At the hybrid DFT (HSE06) level, rhombohedral CdZnSnGeO6 (R3) (remark: doubtful: it includes the strain energy of another functional's geometry) shows an energy relative to the composition-weighted average of CdZnSn2O6 and CdZnGe2O6 in their R3 forms of 5.210 meV atom⁻¹.